Simulation summary

According to PBEsol on HSE06 geometries, an Al atom occupying a Si lattice site neighboring a B atom occupying a C lattice site in 3C-silicon carbide (3C polytype, charge -1, spin 1/2, about C3v symmetry, nucleus: C with 4 Si at 1.87 to 1.91 Å, 2.98 Å from the atom with the most spin, mean of 3 alike) has a ¹³C isotropic hyperfine parameter a_iso of 14.7 MHz, an anisotropic ¹³C HFC A_aniso (A∥ = A_iso + 2A_aniso) of 5.02 MHz and an atomic spin population (Voronoi partitioning) of 0.048 electrons. At the r2SCAN on HSE06 geometries level, a substitutional Al dopant neighboring a substitutional Mg dopant in carbon (space group Fd3̄m) (charge +1, spin 1, about C3v symmetry, nucleus: C with 4 C at 1.54 to 1.55 Å, 2.52 Å from the atom with the most spin, mean of 3 alike) (remark: in a test radical the isotropic part was over 25% off the all-electron value) shows a ¹³C isotropic hyperfine parameter a_iso of 3.25 MHz and an anisotropic ¹³C HFC A_aniso (A∥ = A_iso + 2A_aniso) of -0.62 MHz.